{"formula": "monoclinic Ba2SrWO6", "sg": "#12", "xc": "PET-OMat-S (machine-learned potential)", "remark": "doubtful: the cell and its end members may not have kept one structure", "mixing enthalpy with respect to C2/m Ba3WO6 and C2/m Sr3WO6 [meV/atom]": -55.26}
{"formula": "orthorhombic Ta2MoVC4", "sg": "#25", "xc": "optPBE-vdW", "density of states within about 0.2 eV of the Fermi energy [states/eV per atom]": 0.814}
{"formula": "rhombohedral MnSiO3", "sg": "#148", "case": "+0.8% biaxial strain parallel to (0001)", "xc": "HSE06 hybrid DFT", "calculated minimum direct energy gap [eV]": 5.385, "largest on-site spin moment [μ_B]": 4.332, "E(ε) − E(0) [meV/atom]": 1.866, "mean in-plane stress σ∥ (positive = tensile) [GPa]": 3.929}
{"formula": "rhombohedral Lu3InC6N12", "sg": "#146", "xc": "r²SCAN+SOC", "remark": "doubtful", "conduction-band effective mass [m₀]": 1.92}
{"formula": "rhombohedral In3Ga2AsBi4", "sg": "#160", "xc": "AM05", "remark": "doubtful: it includes the strain energy of another functional's geometry", "E_form [eV/atom]": 0.02}
{"formula": "rhombohedral Nb2CoIr3", "sg": "#166", "xc": "DFT (PBEsol)", "E_form [eV/atom]": -0.28}
{"formula": "WMo3S8", "sg": "P-6m2", "xc": "r²SCAN+D3(BJ)", "directionally averaged hole effective mass (harmonic mean) [m₀]": 0.748}
{"formula": "BePbS2", "sg": "Pmc21", "xc": "vdW-DF3-opt1", "remark": "without LO-TO splitting", "ω_max(Γ) [1/cm]": 567}